Computed values

When Zn₅PdCa₆ [No. 65] is calculated with r2SCAN meta-GGA, the mean Bader charge (Ca) is 1.30 e, the mean Bader charge (Pd) is -1.70 e and the mean Bader charge (Zn) is -1.21 e.
When SrLa2SnC [P4/mmm] is calculated with r2SCAN meta-GGA, the mean Bader charge (Sr) is 1.32 e, the mean Bader charge (La) is 1.41 e, the mean Bader charge (Sn) is -2.13 e and the mean Bader charge (C) is -2.01 e.
We ran r2SCAN meta-GGA on InAu₂Tb [No. 225] and found that its mean Bader charge (Tb) is 1.68 e, its mean Bader charge (Au) is -1.05 e and its mean Bader charge (In) is 0.42 e.
We ran r2SCAN meta-GGA on orthorhombic barium hydride and found that its mean Bader charge (Ba) is 1.43 e and its mean Bader charge (H) is -0.72 e.
We ran r2SCAN meta-GGA on AlAuMgCa [No. 12] and found that its mean Bader charge (Ca) is 1.36 e, its mean Bader charge (Mg) is 1.05 e, its mean Bader charge (Au) is -3.16 e and its mean Bader charge (Al) is 0.76 e.
When CuCoHf₆ [No. 139] is calculated with r2SCAN meta-GGA, the mean Bader charge (Hf) is 0.44 e, the mean Bader charge (Co) is -1.37 e and the mean Bader charge (Cu) is -1.26 e.
We ran r²SCAN+U on RuCr₃Sr₈O₁₆ [No. 97] and found that its mean Bader charge (Sr) is 1.59 e, its mean Bader charge (Cr) is 2.01 e, its mean Bader charge (Ru) is 2.04 e and its mean Bader charge (O) is -1.30 e.
We ran r2SCAN meta-GGA on Zn₂BaP₂ [No. 164] and found that its mean Bader charge (Ba) is 1.32 e, its mean Bader charge (Zn) is 0.62 e and its mean Bader charge (P) is -1.28 e.
We ran r2SCAN meta-GGA on SnPdTi [No. 194] and found that its mean Bader charge (Ti) is 1.23 e, its mean Bader charge (Pd) is -1.08 e and its mean Bader charge (Sn) is -0.14 e.
When Bi₄Mg₂Sr₃ [No. 12] is calculated with r²SCAN+rVV10, the mean Bader charge (Sr) is 1.39 e, the mean Bader charge (Mg) is 1.47 e and the mean Bader charge (Bi) is -1.78 e.
When Ga₂Co₃Fe₃ [No. 47] is calculated with r2SCAN meta-GGA, the mean Bader charge (Fe) is 0.18 e, the mean Bader charge (Co) is -0.28 e and the mean Bader charge (Ga) is 0.15 e.
When Tl3Al13S21 [Cm] is calculated with r2SCAN meta-GGA, the mean Bader charge (Tl) is 0.72 e, the mean Bader charge (Al) is 2.34 e and the mean Bader charge (S) is -1.55 e.
When TaCs₂Cl₄F₂ [No. 12] is calculated with r²SCAN+rVV10, the mean Bader charge (Cs) is 0.89 e, the mean Bader charge (Ta) is 2.49 e, the mean Bader charge (Cl) is -0.70 e and the mean Bader charge (F) is -0.73 e.
When LaPb₆O₇Cl [No. 12] is calculated with r²SCAN+rVV10, the mean Bader charge (Pb) is 1.24 e, the mean Bader charge (La) is 2.21 e, the mean Bader charge (O) is -1.27 e and the mean Bader charge (Cl) is -0.76 e.
We ran r²SCAN+U on W₂ZnBa₃O₉ [No. 5] and found that its mean Bader charge (Ba) is 1.59 e, its mean Bader charge (Zn) is 1.41 e, its mean Bader charge (W) is 2.80 e and its mean Bader charge (O) is -1.31 e.
When Rb12O5F2 [C2/m] is calculated with r²SCAN+rVV10, the mean Bader charge (Rb) is 0.77 e, the mean Bader charge (O) is -1.50 e and the mean Bader charge (F) is -0.88 e.
When Al₇Co₂Mg₃ [No. 15] is calculated with r2SCAN meta-GGA, the mean Bader charge (Mg) is 1.55 e, the mean Bader charge (Co) is -4.15 e and the mean Bader charge (Al) is 0.52 e.
When Mo₃InMgLiO₁₂ [No. 2] is calculated with r2SCAN meta-GGA, the mean Bader charge (Li) is 0.91 e, the mean Bader charge (Mg) is 1.78 e, the mean Bader charge (In) is 2.11 e, the mean Bader charge (Mo) is 2.77 e and the mean Bader charge (O) is -1.09 e.
When FeSbSe [P21/c] is calculated with r2SCAN meta-GGA, the mean Bader charge (Fe) is 0.25 e, the mean Bader charge (Sb) is 0.30 e and the mean Bader charge (Se) is -0.55 e.
We ran r2SCAN meta-GGA on Au₂KO₄ [No. 88] and found that its mean Bader charge (K) is 0.88 e, its mean Bader charge (Au) is 1.26 e and its mean Bader charge (O) is -0.85 e.
We ran r2SCAN meta-GGA on Mo₄Y₂BaO₁₆ [No. 15] and found that its mean Bader charge (Ba) is 1.73 e, its mean Bader charge (Y) is 2.33 e, its mean Bader charge (Mo) is 2.75 e and its mean Bader charge (O) is -1.09 e.
When AuCu₂AsS₄ [No. 121] is calculated with r2SCAN meta-GGA, the mean Bader charge (Cu) is 0.57 e, the mean Bader charge (Au) is 0.21 e, the mean Bader charge (As) is 1.02 e and the mean Bader charge (S) is -0.59 e.
We ran r2SCAN meta-GGA on HfZn₆Ba₆S₁₄ [No. 140] and found that its mean Bader charge (Ba) is 1.53 e, its mean Bader charge (Zn) is 0.93 e, its mean Bader charge (Hf) is 2.25 e and its mean Bader charge (S) is -1.21 e.
We ran r²SCAN+U on SnMnMgF₆ [No. 149] and found that its mean Bader charge (Mg) is 1.79 e, its mean Bader charge (Mn) is 1.64 e, its mean Bader charge (Sn) is 1.70 e and its mean Bader charge (F) is -0.86 e.